Computed values

* Au [No. 225], (111) cleavage through a layer of substitutional In on Au sites, In areal density 3.39 nm⁻², i.e. 1 per 4 in-plane primitive cells, uncharged cell, interlayer spacing 2.38 Å at the cut: r²SCAN+rVV10 on r²SCAN geometries (remark: the same calculation in r2SCAN missed its lab check) change in the relaxed work of separation per In atom (its segregation energy from the crystal to the new surface, negative if it embrittles) -0.60 eV, relative change in the relaxed work of separation (from the pure crystal's) -13.4 %
* a 3-atom Ti cluster on bare Si(100), with buckled dimers (p(2×2)), lowest flat-lying form: r²SCAN+rVV10 (remark: may include a change of the surface itself; an atom lies within the surface; the flat form isn't level) shortest Ti-Ti distance within the cluster 2.68 Å, shortest distance to a surface Si atom 2.58 Å, net Bader charge on the cluster 3.25 e, net Hirshfeld spin moment on the cluster 0.8 μB, adhesion energy against the free cluster frozen in this shape (positive if bound) 11.41 eV
* clean amorphous HfO2 surface, etch step *HfCl + *O + HCl(g) → *HfCl-Cl + *O-H (HCl splitting its H-Cl bond; once the site has reacted with 1 HCl), in-plane supercell area: 1.19 nm2: RPBE//r²SCAN+rVV10 (remark: not checked against measurements; one patch of a glass that a learned potential made) adsorption energy before reaction (negative if bound) 0.05 eV
* unimolecular decomposition of the free RhBr cation to Br + Rh⁺: ωB97M-V//ωB97X-D3(BJ) (remark: not checked against measurements; includes a large, rough spin-orbit shift; an atom's spin-orbit lowering may be too small) dissociation energy at 0 K 1.53 eV